Computed values

hybrid DFT (HSE06) gives an Y–Cu defect pair (Y_Hf–Cu_i) in monoclinic HfO2 (P21/c) (in its lowest form at each charge) (remark: the supercell may bias an open shell's anisotropy; not checked against measurements) a transition level above the valence band top at a hydrostatic volume change of -1.5% (+1/0) of 2.690 eV, a transition level above the valence band top at a hydrostatic volume change of +1.5% (+1/0) of 2.755 eV, a transition level above the valence band top at -2% biaxial strain in the (001) plane (+1/0) of 2.712 eV, a transition level above the valence band top at +2% biaxial strain in the (001) plane (+1/0) of 2.716 eV, a transition level above the valence band top at -1% strain under uniaxial stress along [100] (+1/0) of 2.700 eV and a transition level above the valence band top at +1% strain under uniaxial stress along [100] (+1/0) of 2.760 eV.

DFT (r2SCAN) gives a Cl–Cl defect pair (ClO–ClO) in corundum (Al2O3) (in its lowest form at each charge) (remark: not checked against measurements) a relaxation volume (charge +2, Fermi level at the valence band top) of 25.5 Å³, a relaxation volume (charge +2, Fermi level at the conduction band bottom) of 41.4 Å³, a slope of the formation energy with tensile biaxial strain in the (001) plane (charge +2, Fermi level at the valence band top) of -392 meV/%, a slope of the formation energy with tensile strain under uniaxial stress along [100] (charge +2, Fermi level at the valence band top, minimum over orientations) of -167 meV/% and a slope of the formation energy with tensile strain under uniaxial stress along [100] (charge +2, Fermi level at the valence band top, maximum over orientations) of -118 meV/%.

rev-vdW-DF2 gives the band of the torsion of OH bonded to Si (one mode per cell) at the reacting site before the step Si-O-H* + HfCl4 → Si-O-HfCl3* + HCl (earlier: SiCl4 binds at O-H and loses Cl as HCl, then H2O replaces the grafted group's Cl with OH, releasing HCl (three times)) on (101)-oriented alpha-cristobalite SiO2 with 4.9 Q3 Si-OH surface sites per nm² (1.6 nm² cell) (remark: such values missed their lab check in r2SCAN+rVV10; less sure, as it couples to atoms that were held) a harmonic wavenumber of 503 cm-1.

r2SCAN on HSE06 geometries predicts that a C–C defect pair (CSi–CSi) in 4H-SiC (4H polytype, charge +1, spin 1/2, on the quasi-cubic site of Si and the quasi-cubic site of Si, about C1 symmetry, nucleus: Si with 4 C at 1.86 to 1.91 Å, 1.91 Å from the atom with the most spin) (remark: the isotropic part lacks core polarization) has an isotropic ²⁹Si hyperfine coupling a of 31.8 MHz and an axial ²⁹Si hyperfine coupling b (A∥ = a + 2b) of 1.66 MHz.

DFT (r2SCAN) predicts that an O atom (bonded to 3 In and 1 Zn; 3.04 Å from the defect) at an O vacancy holding one H (charge +1; as H on metal; the missing O was bonded to 1 In and 3 Zn; nearest metals Zn at 2.0 Å, In at 2.2 Å, Zn at 2.3 Å, In at 3.0 Å and Zn at 3.1 Å) in amorphous In-Zn-O with In:Zn = 1:1 (remark: not checked against measurements; a learned potential made the glass; includes a lasting rearrangement of the glass; without the cell's charged background, about 0.2 eV higher per unit of positive charge; with the core hole its sign may differ) has an initial-state O 1s binding-energy shift (relative to its element's mean in the defect-free film) of 0.51 eV and an initial-state O 1s binding-energy shift (relative to the same atom without the defect) of 0.27 eV.

DFT (r2SCAN) gives an O atom (bonded to 2 Ga and 1 Zn; 3.19 Å from the defect) at an O vacancy with one H 2.2 Å away (charge -1; as H on metal; the missing O was bonded to 1 Ga and 3 Zn; the metals nearest to the vacant site are Zn at 1.5 Å, Zn at 1.9 Å, Zn at 2.1 Å, Ga at 2.3 Å and Ga at 3.4 Å) in amorphous Ga-Zn oxide (Ga:Zn = 1:1) (remark: not checked against measurements; a learned potential made the glass; the structure isn't a minimum in HSE06; metals trap two of the electrons; without the cell's charged background, about 0.2 eV higher per unit of positive charge; with the core hole its sign may differ) an initial-state O 1s binding-energy shift (relative to its element's mean in the defect-free film) of -0.22 eV and an initial-state O 1s binding-energy shift (relative to the same atom without the defect) of -0.09 eV.

hybrid DFT (HSE06) gives Au on Si's site next to interstitial Cr in diamond cubic Si (Fd-3m) (charge -1, spin 2, about Cs symmetry, nucleus: Si with 4 Si at 2.32 to 2.44 Å and 1 Cr at 2.49 Å, 2.49 Å from the atom with the most spin, mean of 2 alike) (remark: sensitive to the k-mesh) a net spin on the atom (in its Voronoi cell) of 0.094 electrons, a net s spin on the atom (in its PAW sphere) of -0.004 electrons, a net p spin on the atom (in its PAW sphere) of 0.017 electrons and a net d spin on the atom (in its PAW sphere) of 0.009 electrons.

r2SCAN ΔSCF on r2SCAN+rVV10 geometries predicts that a surface Ti atom (bonded to 8 Si, and to N and Zr of the adsorbate; 0.2 Å above the adsorbate-free surface's top heavy atom) beside reacted ZrCp(NMe2)3 (split into C9H17N2Zr (on Si and Ti) and C2H6N (on Ti)) on pristine C54 TiSi2(001) (coverage 0.64 per nm²) (remark: its lab check passed, but had no case like this; the thin slab distorts; the surface is metastable, as it has a lower form; other products may be lower) has a core-level Ti 2p3/2 binding-energy shift (relative to the substrate's own line) of 0.93 eV, an initial-state part of the Ti 2p3/2 shift (relative to the substrate's own line) of 1.22 eV and a final-state (screening) part of the Ti 2p3/2 shift (relative to the substrate's own line) of -0.29 eV.

PBEsol ΔSCF on r2SCAN+rVV10 geometries predicts that a surface Mo atom (bonded to 10 Mo, and to C of the adsorbate; level with the adsorbate-free surface's top heavy atom; one of 3 alike) beside reacted ZnMe2 (split into CH3Zn (on Mo) and CH3 (on Mo)) on bare Mo(110) (coverage 0.89 per nm²) (remark: its lab check passed, but had no case like this; other products may be lower) has a core-level Mo 3d5/2 binding energy (from the Fermi level, calibrated to one measured line) of 227.75 eV and a core-level Mo 3d5/2 binding-energy shift (relative to the substrate's own line) of -0.15 eV.

RPBE on rescaled r2SCAN geometries gives a free-standing (111) slab, 3.11 nm thick, of Ir (Fm-3m) (14 atomic layers, with 7.8 N atoms/nm² adsorbed in an ordered layer on the top face, 300 K, current along [10-1]) (remark: not checked against measurements) a ballistic conductance per width of 58.7 G₀/nm, a ballistic conductance per cross-sectional area of 1.45 ×10¹⁵ S/m², a ratio to the bulk's ballistic conductance per area of 0.726, a ratio to the bulk's conductivity (at the same constant relaxation time) of 0.528 and a ratio to the clean film's ballistic conductance (along the same crystal direction) of 0.841.

r2SCAN+rVV10 gives the band of the rock of CH3 bonded to Al (mixed with the Al-C stretch of CH3 bonded to Al; the higher in wavenumber of 2 such; one mode per cell) at the reacting site after the step AlMe3 → AlMe2* + Me* on bare ruthenium (0001) substrate (1.0 nm² cell) (remark: not checked against measurements; the product may have lower forms) an infrared intensity (per cell, field normal to the surface) of 24 km/mol.

HSE06 ΔSCF on r2SCAN+rVV10 geometries gives a C atom (bonded to 3 H and N; one of 4 alike) of intact adsorbed SiMe2(NMe2)2 on bare monoclinic-phase ZrO2 (-111) substrate (coverage 0.75 per nm²) (remark: not checked against measurements) a core-level C 1s binding-energy shift (relative to C bonded to 3 H and N in gaseous SiMe2(NMe2)2) of -0.02 eV.

G0W0@ωB97X-D3(BJ)//ωB97X-D3(BJ) gives gaseous MoO2HCl (name: chlorohydridodioxomolybdenum) (remark: not checked against measurements) a binding energy of occupied level 1 (counted from the highest, with levels of like energy grouped) of 12.3 eV, a binding energy of occupied level 2 (counted from the highest, with levels of like energy grouped) of 12.4 eV, a binding energy of occupied level 3 (counted from the highest, with levels of like energy grouped) of 12.7 eV, a binding energy of occupied level 4 (counted from the highest, with levels of like energy grouped) of 12.7 eV, a binding energy of occupied level 5 (counted from the highest, with levels of like energy grouped) of 13.5 eV and a binding energy of occupied level 6 (counted from the highest, with levels of like energy grouped) of 14.2 eV.